DFT results

With HSE06, we obtain for CdZn4SeTe4 (R3m) (+1.2% biaxial strain in the (10-10) plane) a computed lowest direct bandgap of 1.147 eV, a strain-induced change in total energy of 2.243 meV/atom and an average in-plane normal stress (+ tensile, − compressive) of 1.020 GPa. With PBEsol, we obtain for rhombohedral HInSe<sub>2</sub> (R3m) an atomic volume of 23.4 Å³/atom. Calculations on 3R-molybdenum disulphide (uniaxial strain ∥ [1-100]: +1%) with r²SCAN+D3(BJ) yield a strain-induced change in total energy of 1.169 meV/atom and a σ<sub>uniaxial</sub> (tensile > 0) of 2.096 GPa. Calculations on Ga2AlP2Sb (I-4m2) with HLE17 yield an electron band mass of 0.12 mₑ.